Crystal & System & Method & Remark & Result \\
\hline
monoclinic ZrO2(-111), hydroxylated (4.5 bridging OH per nm²) & reaction [C6H5N]H* + HfCl4 → [C6H5N]HfCl3* + HCl at a full inhibitor layer of aniline (bound by aniline + OH* → C6H6N* + H2O; 2.3 per nm²), less one molecule per cell,, 1.33 nm² supercell & r2SCAN+rVV10 & not checked against measurements; a higher saddle may lie on the way; from a constrained structure, not a true saddle & transition-state energy (relative to the separated reactants) -1.35 eV; activation barrier (from the adsorbed state) 1.56 eV \\
amorphous SiO2 with 4.1 OH per 100 Å² of surface & phenol adsorbed, 1.45 nm² supercell & r2SCAN+rVV10 & one patch of a glass that a learned potential made; the reference surface relaxed to a lower form; the slab has a lower form & shortest distance from the molecule's H to the surface's O 1.74 Å; shortest distance from the molecule's O to the surface's H 1.79 Å; net Bader charge of the adsorbed molecule 0.03 e \\
solid W(C6H9N2O)2O2 (C6H9N2O has SMILES CC(C)([O-])n1cccn1) & molecular crystal, space group Cc, 2 formula units per primitive cell, hypothetical packing copied from the Mo analogue & rev-vdW-DF2 & - & mean W-O bond length 1.860 Å; mean W-N bond length 2.314 Å; shortest intermolecular O-H contact 2.15 Å; shortest intermolecular C-H contact 2.66 Å; shortest intermolecular O-C contact 3.05 Å; shortest intermolecular W-C contact 4.11 Å \\
freestanding HfO2 membrane with (001) faces and 4 cation layers, derived from the polar oIII polymorph (Pca2_1) & polar axis: c, supercell: 1x2, area: 52 Å², O²⁻ moved from − face to + face: 1 per supercell, face signs: as-cut polarization & HSE06 on r2SCAN+rVV10 geometries & not checked against measurements; the film left that phase as it relaxed, and what it became depends on the search; the k-mesh can miss a band edge & ionisation energy (polarization's positive face) 8.13 eV; ionisation energy (polarization's negative face) 7.83 eV; electron affinity (polarization's positive face) 3.39 eV; electron affinity (polarization's negative face) 3.10 eV; calculated band gap (counting any surface states) 4.7 eV \\